Simulation summary

Within r2SCAN, Pr4O4(PO4)Cl (Pmn2_1, no. 31) (remark: signs depend on the cell's orientation) is found to have a piezoelectric stress coefficient e15 of 0.96 C/m², a piezoelectric stress coefficient e24 of -0.06 C/m², a piezoelectric stress coefficient e31 of -0.07 C/m², a piezoelectric stress coefficient e32 of -0.06 C/m² and a piezoelectric stress coefficient e33 of 0.01 C/m².